## α-cristobalite SiO2(101) with 4.9 single silanols per nm², C atom (in C3H7Cl3MoO; bonded to 3 H and C; one of 2 alike) of the adsorbed product of the step O-MoCl4* + iPrOH → O-MoCl3(OiPr)* + HCl (earlier: MoCl5 binds at O-H and loses Cl as HCl), coverage 0.61 per nm²
r²SCAN ΔSCF on r²SCAN+rVV10 geometries results
remark: not checked against measurements; the product may have lower forms
C 1s core-level shift (CLS) relative to C bonded to 3 H and C in gas-phase iPrOH, averaged over 2 such atoms: -0.19 eV
initial-state part of the C 1s shift (relative to C bonded to 3 H and C in gaseous iPrOH, a mean over 2 such atoms): 0.72 eV
final-state (screening) part of the C 1s shift (relative to C bonded to 3 H and C in gaseous iPrOH, a mean over 2 such atoms): -0.91 eV

## amorphous HfO2 surface at a coverage of 6.7 OH per nm², C atom (in C9H21O3Ti; bonded to H, O and 2 C; one of 3 alike) of the adsorbed product of the step O-H* + Ti(OiPr)4 → O-Ti(OiPr)3* + iPrOH, at a coverage of 0.84/nm²
r²SCAN ΔSCF on r²SCAN+rVV10 geometries results
remark: not checked against measurements; one small patch, and a learned potential made the glass; the product may have lower forms
core-level C 1s binding-energy shift (relative to C bonded to H, O and 2 C in gaseous Ti(OiPr)4): -0.99 eV
initial-state part of the C 1s shift (relative to C bonded to H, O and 2 C in gaseous Ti(OiPr)4): -0.05 eV
final-state (screening) part of the C 1s shift (relative to C bonded to H, O and 2 C in gaseous Ti(OiPr)4): -0.94 eV